Calculated properties

Q: What does r²SCAN give for MgGaAlO4 in P4_122, No. 91?
A: The frequency of the strongest IR mode is 428 cm^-1, the maximum IR mode intensity is 1048 km/mol, the total infrared absorption intensity is 4770 km/mol and the largest ωLO among the polar modes is 834 cm^-1.

Q: What does HSE06+SOC give for holes in Mg2CdO3 in Cc, No. 9?
A: The Seebeck coefficient S at T = 300 K and doping concentration 1e+18 cm⁻³ is 732 μV/K, the Seebeck coefficient S at T = 300 K and doping concentration 1e+19 cm⁻³ is 534 μV/K, the Seebeck coefficient S at T = 300 K and doping concentration 1e+20 cm⁻³ is 337 μV/K and the Seebeck coefficient S at T = 300 K and doping concentration 1e+21 cm⁻³ is 150 μV/K.

Q: What does r²SCAN+rVV10 give for NpI3 in Cmcm?
A: The rms atomic displacement of neptunium per Cartesian direction at 0 K is 0.035 Å and the rms atomic displacement of iodine per Cartesian direction at 0 K is 0.043 Å.

Task: estimate the r²SCAN+rVV10 result for CrSbS4 in C2/m.
Answer: r.m.s. amplitude of vibration of sulfur parallel to the a axis at 298 K 0.098 Å, RMS atomic displacement (S, b axis, 298 K) 0.086 Å and root mean square atomic displacement (S, ∥ c, 298 K) 0.087 Å